crystal; case; theory; remark; smallest single-jump barrier for the vacancy to move, charge +2 [eV]
oxygen vacancy (V_O) in a-InGaZnO₄; O site with 1 Ga + 2 Zn neighbours, averaged over 5 sites; HSE06; "a learned potential made the glass; not checked against measurements"; 0.95